- Na3Sm2(BO3)3 in Ima2: PBEsol, for one domain at 0 K unsigned longitudinal piezoelectric modulus d in the c direction 3.6 pC/N
- Zn2NBr in Pna21: r²SCAN+rVV10, for one domain at 0 K unsigned longitudinal piezoelectric modulus d in the c direction 3.6 pC/N
- CsNbMoO6 in Cc: r²SCAN, for one domain at 0 K unsigned longitudinal piezoelectric modulus d in the c direction 8.2 pC/N
- KHClF in #46: r²SCAN, for one domain at 0 K unsigned longitudinal piezoelectric modulus d in the c direction 20.7 pC/N
- Rb2SbCl5 in I4mm: r²SCAN+rVV10, for one domain at 0 K unsigned longitudinal piezoelectric modulus d in the c direction 0.3 pC/N
- Na2SO4·H2O in #31: PBEsol, for one domain at 0 K unsigned longitudinal piezoelectric modulus d in the c direction 9.4 pC/N
- K6HgSe4 in #186: r²SCAN+rVV10, for one domain at 0 K unsigned longitudinal piezoelectric modulus d in the c direction 37.6 pC/N
- KHoTi2O6 in #12: a symmetry test for piezoelectricity unsigned longitudinal piezoelectric modulus d in the c direction 0.0 pC/N, maximum thickness-mode coupling k_t² for longitudinal bulk acoustic waves 0.0 %, largest d_33 over all crystal orientations 0.0 pC/N, maximum longitudinal piezoelectric stress coefficient 0.00 C/m2, maximum effective transverse piezoelectric coefficient e31,f 0.00 C/m2, g_33,max 0 mV m/N